Crystal & Symmetry & System & Method & Remark & Result & experimental value \\
\hline
ordered Hf$_{0.6}$Zr$_{0.4}$S$_{2}$ & C2/m, No. 12 & 2D form, layer count 1 & rSCAN & - & theoretical bandgap 1.4 eV & - \\
Sn$_{2}$GeSeTe$_{2}$ & P3m1, No. 156 & (11$\bar{2}$0) face, 8.7 Å thin film & PBE & - & avg. NN distance r$_{NN}$ 2.801 angstrom; extent of the slab's atomic coordinates along the surface normal 6.796 angstrom; shortest interatomic distance d$_{min}$ 2.610 angstrom & - \\
tantalum niobium vanadium nitride (TaNbVN$_{3}$) & Amm2, No. 38 & - & PBEsol & - & enthalpy of formation -1.3 eV atom⁻¹ & - \\
GeSb$_{2}$Se$_{2}$Te$_{2}$ & R$\bar{3}$m, No. 166 & (10$\bar{1}$1) face, 7.1 Å thin film & PBEsol & - & electron work function 4.6 eV & - \\
Cu$_{3}$TaSe$_{3}$S & R3m, No. 160 & - & PET-OMat-S+D3(BJ) (machine-learned potential) & - & enthalpy of formation -0.5 eV atom⁻¹ & - \\
cobalt nickel germanide (CoNiGe$_{2}$) & Pmc2$_{1}$, No. 26 & (010) face, 17.9 Å thin film & PET-OMat-S (machine-learned potential) & - & surface formation energy 1.8 J m⁻² & - \\
ordered CaCl$_{1.5}$Br$_{0.5}$ & P$\bar{6}$m2, No. 187 & (11$\bar{2}$0) face, 4.7 Å thin film & r2SCAN & - & electron affinity χ 1.6 eV & - \\
manganese ditelluride & Pa$\bar{3}$, No. 205 & (001) face, 10.1 Å thin film & PBE & doubtful & avg. NN distance r$_{NN}$ 2.690 angstrom; shortest interatomic distance d$_{min}$ 2.666 angstrom & - \\
Ag5Bi & R32 & - & LDA & - & theoretical bandgap 0.0 eV & - \\
zinc-blende GaAs & F-43m & (110) surface, 4.1 Å film & HSE06@PBE & - & electron affinity χ 3.5 eV & electron affinity 4.07 eV (single crystal, (110) face, photoelectric threshold minus gap) \\
nickel cobalt sulphide & I4$_{1}$/amd, No. 141 & Co$_{Ni}^{0}$, 28-atom supercell, referenced to the pure elements & PBE & - & formation enthalpy 0.2 eV & - \\
potassium yttrium silver oxide (KY$_{2}$AgO$_{4}$) & C2/m, No. 12 & (010) face, 3.4 Å thin film & PBE & - & theoretical bandgap 2.1 eV & - \\
6H-ZnS & P63mc & (10-10) surface, 10.9 Å film & LDA & - & theoretical lowest direct bandgap 0.922 eV & bulk ZnS (6H, P63mc): band gap 3.84 eV \\
sodium cadmium silicide (Na$_{2}$CdSi) & F$\bar{4}$3m, No. 216 & (110) face, 7.4 Å thin film & r2SCAN & doubtful & electronic density of states near the Fermi level (within about 0.2 eV) 0.133 states/eV per atom & - \\
GaB4P5 & Cm & - & PBEsol & - & theoretical maximum bandgap in the neighbourhood of the Fermi energy 0.476 eV; theoretical energy gap between occupied and unoccupied states 0.476 eV & - \\
BiSbTe3 & Cm & sheet, 1 layer & PBE+D3(BJ) & doubtful & valence band maximum below the vacuum level 4.2 eV & - \\
clinopyroxene MgGeO3 & C2/c & (001) surface, 10.3 Å film & PBE+D3(BJ) & doubtful: it includes the strain energy of another functional's geometry & surface formation energy 1.5 J m⁻² & - \\
carborundum & P6$_{3}$/mmc, No. 194 & (10$\bar{1}$0) face, 4.9 Å thin film & PBEsol & - & surface formation energy 2.9 J m⁻² & SiC (phase not stated): mean surface energy 2.8 J/m² (ceramic) \\
Ga6Al5InAs3Sb9 & Cm & - & PET-OMat-S (machine-learned potential) & - & bulk modulus B 48 GPa & - \\
Pb2SSe & R-3m & (11-20) surface, 6.4 Å film & PBEsol & - & electron work function 4.4 eV & - \\
yttrium scandium indium nitride (Y$_{3}$ScIn$_{2}$N$_{6}$) & Pmmm, No. 47 & - & LDA & doubtful: it includes the strain energy of another functional's geometry & ΔH$_{mix}$ relative to Sc$_{2}$InN$_{3}$ (Pmmm) and Y$_{2}$InN$_{3}$ (Pmmm) 27.07 meV/atom & - \\
HfO2 & P42/nmc & (100) surface, 7.1 Å film & PBEsol & - & electron affinity χ 2.0 eV & HfO2 (phase not stated): electron affinity 2.7 eV \\
intermetallic Zr$_{3}$Ga$_{2}$ & P4/mbm, No. 127 & (100) face, 7.3 Å thin film & PBEsol & - & avg. NN distance r$_{NN}$ 2.715 angstrom; extent of the slab's atomic coordinates along the surface normal 5.809 angstrom; shortest interatomic distance d$_{min}$ 2.611 angstrom & - \\
ordered LiZnAs$_{0.25}$P$_{0.75}$ & P$\bar{4}$3m, No. 215 & - & PBE & - & mean atomic volume 16 A^3/atom & - \\
β-trigermanium tetranitride & - & (0001) face, 7.8 Å thin film & PET-MAD-S 1.6+D3(BJ) (machine-learned potential) & - & surface formation energy 2.5 J m⁻² & - \\
B2 BeNi & - & (110) face, 11.0 Å thin film & PBEsol & - & avg. NN distance r$_{NN}$ 2.216 angstrom; extent of the slab's atomic coordinates along the surface normal 9.249 angstrom; shortest interatomic distance d$_{min}$ 2.183 angstrom & - \\
rock-salt gadolinium(III) nitride & - & (001) face, 12.2 Å thin film & PET-OMat-S (machine-learned potential) & - & surface formation energy 0.8 J m⁻² & - \\
RuSeTe & Pmn2$_{1}$, No. 31 & Se$_{Ru}^{0}$, 24-atom supercell, referenced to the pure elements & SevenNet-l3i5 (machine-learned potential) & - & formation enthalpy 1.8 eV & - \\
nevskite (bismuth monoselenide) & P$\bar{3}$m1, No. 164 & Sb$_{Bi}$ (site 2 of 3), 16.7% Sb substitution & PBE+D3 & - & theoretical energy gap between occupied and unoccupied states 0.000 eV & - \\
ordered Ga$_{0.5}$Al$_{0.5}$N & R3m, No. 160 & (11$\bar{2}$0) face, 4.7 Å thin film & PET-OMat-S (machine-learned potential) & - & surface formation energy 2.1 J m⁻² & - \\
lanthanum aluminium oxide & Imma, No. 74 & - & HSE06@PBE & - & theoretical maximum bandgap in the neighbourhood of the Fermi energy 5.597 eV; theoretical energy gap between occupied and unoccupied states 5.597 eV & LaAlO3 (amorphous): band gap 5.6 eV \\
Ga$_{3}$SbS$_{4}$ & I4/mmm, No. 139 & (100) face, 13.7 Å thin film & LDA & - & electron work function 4.5 eV & - \\